{"formula": "gallium-doped wurtzite Al0.75Sc0.25N (33.3% of cation sites)", "case": "stress-free, one quasi-random Al20Ga16Sc12N48 cell, single domain", "xc": "DFT (r2SCAN)", "remark": "the same calculation in r2SCAN+rVV10 missed its lab check", "d33 [pm/V]": 10.3, "d31 [pm/V]": -4.0, "d15 [pm/V]": -2.8, "clamped-film piezoelectric coefficient d33,f along c [pm/V]": 6.61}
{"formula": "vacancy-compensated ZrO2:Y (space group Pca21, 6.25 at.% Y on a cation basis, 1.56% of O sites empty, dopants filling neighboring cation planes ⊥ c in turn)", "case": "stress-free, Zr30Y2O63 cell, single domain, axis 1 the long one and 3 along the polarization as counted from fluorite", "xc": "DFT (PBEsol)", "remark": "not checked against measurements", "d33 [pm/V]": -0.4, "d31 [pm/V]": 1.1, "d32 [pm/V]": -4.6, "d15 [pm/V]": -0.6, "d24 [pm/V]": 15.1, "clamped-film piezoelectric coefficient d33,f along c [pm/V]": -1.73}
{"formula": "wurtzite-type Al0.75Sc0.25N with zinc substituted on 4.17% and silicon on 4.17% of the cation sites", "case": "stress-free, one quasi-random Al32Sc12Si2Zn2N48 cell, single domain", "xc": "DFT (r2SCAN)", "remark": "the same calculation in r2SCAN+rVV10 missed its lab check", "d33 [pm/V]": 13.4, "d31 [pm/V]": -5.0, "d15 [pm/V]": -2.6, "clamped-film piezoelectric coefficient d33,f along c [pm/V]": 8.39}
{"formula": "aluminum-doped wurtzite Ga0.75Sc0.25N (16.7% of cation sites)", "case": "stress-free, one quasi-random Ga28Sc12Al8N48 cell, single domain", "xc": "DFT (LDA)", "remark": "the same calculation in r2SCAN+rVV10 missed its lab check", "d33 [pm/V]": 10.9, "d31 [pm/V]": -4.3, "d15 [pm/V]": -3.6, "clamped-film piezoelectric coefficient d33,f along c [pm/V]": 6.73}
{"formula": "wurtzite AlN with Ga on 50% of the cation sites", "case": "stress-free, one quasi-random Al24Ga24N48 cell, single domain", "xc": "DFT (PBEsol)", "remark": "the same calculation in r2SCAN+rVV10 missed its lab check", "d33 [pm/V]": 3.8, "d31 [pm/V]": -1.8, "d15 [pm/V]": -3.4, "clamped-film piezoelectric coefficient d33,f along c [pm/V]": 2.88}
{"formula": "Si-doped polar orthorhombic (Pca2_1) ZrO2 with Si on 6.25% of cation sites, the dopants filling adjacent cation planes normal to the polar phase's c axis in turn", "case": "stress-free, Zr30Si2O64 cell, single domain, axis 1 the long one and 3 along the polarization as counted from fluorite", "xc": "r2SCAN+rVV10", "remark": "not checked against measurements", "d33 [pm/V]": -2.5, "d31 [pm/V]": -2.5, "d32 [pm/V]": -4.4, "d15 [pm/V]": -3.9, "d24 [pm/V]": 10.4, "clamped-film piezoelectric coefficient d33,f along c [pm/V]": -4.59}
{"formula": "Hf0.5Zr0.5O2 (Pca2₁) doped with C at 3.12% of the cation sublattice", "case": "stress-free, one quasi-random Zr16Hf15CO64 cell, single domain, axis 1 the long one and 3 along the polarization as counted from fluorite", "xc": "DFT (PBEsol)", "remark": "not checked against measurements", "d33 [pm/V]": -1.4, "d31 [pm/V]": -2.5, "d32 [pm/V]": -2.3, "d15 [pm/V]": -2.8, "d24 [pm/V]": 7.5, "clamped-film piezoelectric coefficient d33,f along c [pm/V]": -2.98}
{"formula": "polar orthorhombic Pca2_1 phase of HfO2 with 12.5% of its cations replaced by Y plane by plane in adjacent planes normal to its a axis and 3.12% of its O sites vacant for charge compensation", "case": "stress-free, Hf28Y4O62 cell, single domain, axis 1 the long one and 3 along the polarization as counted from fluorite", "xc": "r2SCAN+rVV10", "remark": "not checked against measurements", "d33 [pm/V]": -2.3, "d31 [pm/V]": 0.4, "d32 [pm/V]": -2.8, "d15 [pm/V]": -0.3, "d24 [pm/V]": 9.9, "clamped-film piezoelectric coefficient d33,f along c [pm/V]": -3.05}
{"formula": "Zn/O co-substituted wurtzite Al0.75Sc0.25N (8.33% of cation sites Zn, 8.33% of anion sites O)", "case": "stress-free, one quasi-random Al32Sc12Zn4N44O4 cell, single domain", "xc": "hybrid DFT (HSE06)", "remark": "the same calculation in r2SCAN+rVV10 missed its lab check", "d33 [pm/V]": 17.0, "d31 [pm/V]": -6.2, "d15 [pm/V]": -2.7, "clamped-film piezoelectric coefficient d33,f along c [pm/V]": 10.21}
{"formula": "wurtzite AlN with Sc on 41.7% of the cation sites, with the dopants filling whole columns along c", "case": "stress-free, Al28Sc20N48 cell, single domain", "xc": "DFT (PBEsol)", "d33 [pm/V]": 51.0, "d31 [pm/V]": -17.4, "d15 [pm/V]": -2.2, "clamped-film piezoelectric coefficient d33,f along c [pm/V]": 20.69}
{"formula": "polar orthorhombic (Pca21) ZrO2 with Al on 6.25% of the cation sites, Sc on 6.25% of the cation sites and compensating vacancies on 3.12% of the O sites", "case": "stress-free, one quasi-random Zr28Al2Sc2O62 cell, single domain, axis 1 the long one and 3 along the polarization as counted from fluorite", "xc": "DFT (PBEsol)", "remark": "not checked against measurements; a more distorted form of the stress-free polar phase is lower", "d33 [pm/V]": -4.7, "d31 [pm/V]": 2.6, "d32 [pm/V]": -3.3, "d15 [pm/V]": 1.7, "d24 [pm/V]": 14.7, "clamped-film piezoelectric coefficient d33,f along c [pm/V]": -5.11}
{"formula": "polar o-Hf0.5Zr0.5O2 co-doped on the cation sublattice with Lu (12.5%) and Ta (12.5%)", "case": "stress-free, one quasi-random Hf12Zr12Lu4Ta4O64 cell, single domain, axis 1 the long one and 3 along the polarization as counted from fluorite", "xc": "DFT (LDA)", "remark": "not checked against measurements", "d33 [pm/V]": -3.0, "d31 [pm/V]": -1.7, "d32 [pm/V]": -2.0, "d15 [pm/V]": -2.0, "d24 [pm/V]": 8.4, "clamped-film piezoelectric coefficient d33,f along c [pm/V]": -4.26}